{"compound": "intermediate in the aqueous cleavage of the W-N bond of WO2(OH)-NHWO2OH (a cluster model of the oxidised surface of a nitride of W) by HF2⁻", "system": "3 further explicit waters, etchant at 1 mol/L, a path on which the metal first binds the new group; at this point: with the bond whole and a new group other than water on the metal", "method": "ωB97M-V/SMD//B3LYP-D4", "W-N Wiberg bond order (bond to the leaving group)": 0.47, "intrinsic atomic orbital charge on the central W [e]": 2.08, "intrinsic atomic orbital charge on the leaving N [e]": -0.93, "W-F Wiberg bond order (new bond)": 0.46}